Calculated properties

| Formula | Case | Method | Remark | Result |
|---|---|---|---|---|
| bare Ge(100)-p(2×2) buckled-dimer surface | etch step CHF3(g) → CHF2 (on 1 Ge) + F (on 1 Ge) (CHF3 breaking its C-F bond), periodic surface cell, 1.28 nm² in area | rev-vdW-DF2//r²SCAN+rVV10 | not checked against measurements | E$_a$ from the adsorbed state 1.03 eV; apparent activation barrier relative to the separated reactants 0.84 eV; backward reaction barrier 1.92 eV; overall barrier (largest rise from any state to a later one) 1.03 eV |
| H-covered Al(111) at a coverage of 7.3 H atoms/nm², starting from the clean surface | periodic surface cell, 0.83 nm² in area | r²SCAN+rVV10 | a rebuilt layer, which a real surface needn't reach; from a provisional projection | ICOHP averaged over the bonds from added H to its Al neighbours (2 bonded, one or more over 0.6 Å higher than the H) -3.04 eV; mean ICOBI bond order of H–Al bonds for an added H atom bound to 2 Al with at least one of them over 0.6 Å higher than itself 0.42 |